Computed values

| crystal | symmetry | system | functional | remark | result |
|---|---|---|---|---|---|
| orthorhombic TiMnGa2 | Cmmm | - | DFT-PBE | - | net magnetic moment μ 0.54 μB per atom |
| trigonal K3CuCr2O8 | P-3m1 | lattice parameters set to K3NaCr2O8 values | DFT-PBE | doubtful | me* 2.95 m₀ |
| rhombohedral Cd2SeTe | R-3m | lattice parameters set to Sn2SeTe values | DFT (LDA) | - | DOS within ~0.2 eV of EF 0.406 states/eV per atom; Fermi velocity averaged over the Fermi surface 4.145 10⁵ m/s |
| orthorhombic BaAu2ZrSe4 | Imm2 | - | DFT (r2SCAN) | - | calculated energy gap 0.00 eV |
| monoclinic GeSi11 | C2 | - | DFT (r2SCAN) | - | reciprocal of the direction-averaged inverse hole effective mass 0.212 m₀ |
| rhombohedral LiInO2 | R-3m | -1.5% [0001] uniaxial strain | PBE+D3(BJ) | - | average volume per atom 11.0 Å^3/atom |
| tetragonal Ba2CoS2Br2 | I4/mmm | non-spin-polarized | DFT-PBE | - | cell length a 4.561 angstrom; lattice constant c 18.39 angstrom; density 4.839 g cm⁻³; mean nearest-neighbour (NN) spacing 2.870 angstrom |
| trigonal Cr2WMoN4 | P3m1 | - | SevenNet-l3i5 (machine-learned potential) | - | bulk modulus B 327 GPa |